Computed values

Task: estimate the DFT-r2SCAN result for tetragonal LaCuAuSi2 (I-4m2, #119).
Answer: Au 5d electron count per atom (filled states) 9.5, gold 5d band centre (filled states only, Fermi level at zero) -5.75 eV, Si 3p electron count per atom (filled states) 3.1 and silicon 3p band centre (filled states only, Fermi level at zero) -3.53 eV